First-principles data

Zr6PdSe2 (space group P-62m); SCAN; electronic DOS in a window of about ±0.2 eV centered on the Fermi energy 0.498 states/eV per atom
ZrNiGe (space group Pnma); r²SCAN; V/N 16 Å³/atom
CsBaTeF (space group P4/nmm); HSE06; formation energy per atom -2.2 eV atom⁻¹
Zr3Co2In3 (space group P-62m); PET-OMat-S (machine-learned potential); bulk modulus B_0 111 GPa
MgLuCu2 (space group P4/mmm); WC; electronic DOS in a window of about ±0.2 eV centered on the Fermi energy 0.488 states/eV per atom; mean magnitude of the group velocity on the Fermi surface 6.141 10⁵ m/s; structural energy difference relative to the Fm-3m form 35.47 meV/atom
CdGe2Br6 (space group C2/m), cell parameters taken from PbGe2Br6; Hartree-Fock; computed direct gap E_g,dir 9.301 eV
SbAsTe3 (space group P2_1/m); PET-OMat-S (machine-learned potential); polycrystalline shear modulus in the Voigt-Reuss-Hill approximation 10.44 GPa; Young's modulus (Voigt–Reuss–Hill average) 26.68 GPa; Hill-averaged Poisson ratio 0.278; isotropic aggregate V_P 2.422 km/s; transverse elastic wave velocity in the polycrystal 1.343 km/s; θ_D from the mean sound velocity 138.5 K
MgVO3 (space group Cmcm), -2% equibiaxial strain in (010); r²SCAN; longest O–X distance (X = first-shell neighbor) 2.021 angstrom; out-of-plane strain ε_⊥ for the (010) orientation 1.687 %
Zr4AgC2Bi (space group P-6m2); GGA-PBEsol; electronic DOS in a window of about ±0.2 eV centered on the Fermi energy 0.608 states/eV per atom
Ag2ZnSiS4 (space group Pc), at 6 GPa; HSE06; a 6.314 angstrom; b lattice parameter 6.389 angstrom; c lattice constant 9.927 angstrom; calculated density 4.658 g cm⁻³; avg. NN distance r_NN 2.214 angstrom; shortest Zn–neighbor distance in the first coordination shell 2.280 angstrom [expt.: Ag2ZnSiS4 (monoclinic, Pc) at ambient pressure: density = 4.366 g/cm³ (calculated from X-ray cell)]
Nb3TeCl7 (space group P3m1); r2SCAN+D3(BJ); V/N 25 Å³/atom
RbAg2TlSe2 (space group C2/m); HSE06; formation energy per atom -0.6 eV atom⁻¹
MnCo3Pd2Ni2 (space group P-4m2); HSE12s; net spin moment 1.5 μB per atom
KPb2F5 (space group I4/mmm); rev-vdW-DF2; min. optical phonon freq. at Γ (imag. as negative) 43.51 1/cm
pyrochlore lanthanum stannate, +1.5% shear deformation between [001] and [110]; r²SCAN; computed energy band gap 3.5 eV [expt.: unstrained La2Sn2O7 (pyrochlore, Fd-3m): band gap = 4.3 eV]
C4H5N3O2 (space group P1), under 8 GPa; r2SCAN+D3(BJ)-ATM (remark: doubtful); average electron effective mass 1.98 m_0
AlNbO4 (space group Cmcm); LDA (remark: doubtful: it includes the strain energy of another functional's geometry); formation energy per atom -3.1 eV atom⁻¹
Ge5SnS5Se (space group P3m1), -3% equibiaxial strain in (10-10); GGA-PBEsol; c lattice constant 18.75 angstrom
V4Fe7RhSi4 (space group P-43m); r²SCAN (remark: doubtful); net spin moment 0.3 μB per atom
W2Mn3Co (space group R-3m); SCAN (remark: doubtful: it includes the strain energy of another functional's geometry); formation energy per atom 0.2 eV atom⁻¹
ordered Cd0.5Mg0.5Se (space group P3m1); LDA; formation energy per atom -0.9 eV atom⁻¹
CoPtNi3Al3 (space group P4mm); LDA; formation energy per atom -0.6 eV atom⁻¹
PdAgZnTl (space group F-43m); PET-OMat-S (machine-learned potential); min. optical phonon freq. at Γ (imag. as negative) 74.71 1/cm
RhNiAgIn3 (space group Amm2), +1% equibiaxial strain in (001); BEEF-vdW; V/N 18 Å³/atom
ZrRu2Sn (space group Fm-3m); PET-OMat-S (machine-learned potential); bulk modulus B_0 188 GPa
SrRh2O6 (space group P-31m); HSE06 (remark: doubtful); min. optical phonon freq. at Γ (imag. as negative) -2154 1/cm
ZnCdTe2 (space group P-4m2); PET-OMat-S (machine-learned potential); V/N 33 Å³/atom
NaPb2GaO4 (space group I-42m); HSE06; average electron effective mass 0.54 m_0
CsGeBiCl6 (space group P312), cell parameters taken from CsGeBiBr6; GGA-PBEsol; single-crystal elastic constant C33 6.15 GPa; single-crystal elastic constant C44 1.47 GPa; Hill-averaged Poisson ratio 0.381; isotropic aggregate V_P 1.615 km/s; transverse elastic wave velocity in the polycrystal 0.709 km/s; θ_D from the mean sound velocity 69.33 K
In7Bi2 (space group P-31m); AM05 (remark: doubtful); electronic DOS in a window of about ±0.2 eV centered on the Fermi energy 0.496 states/eV per atom
CoAg (space group R-3m), (0001) plane strained biaxially by +1.6%, remaining dimensions unchanged; r²SCAN; half-trace of the in-plane stress tensor (compression negative) 5.555 GPa
In3Se4 (space group R-3m), under 3 GPa; rVV10; V/N 25 Å³/atom